First-principles data

According to HSE06 on r2SCAN+rVV10 geometries, nonpolar layered hexagonal GaN with its layers held flat and magnesium substituting for 8.33% of the cations and oxygen for 8.33% of the anions (stress-free, Ga44Mg4N44O4 SQS supercell, one configuration) (remark: this method missed its lab check) has a computed band gap (counting any defect levels) of 2.8 eV.

According to scalar-relativistic r2SCAN, an isolated pair of neutral Ag and Os atoms (lowest electronic state found, spin-unrestricted) has an expectation value of S² (0.4 Å apart) of 8.76, an expectation value of S² (0.45 Å apart) of 3.82, an expectation value of S² (0.5 Å apart) of 0.75, an expectation value of S² (0.6 Å apart) of 1.71, an expectation value of S² (0.7 Å apart) of 3.76 and an expectation value of S² (0.8 Å apart) of 3.76.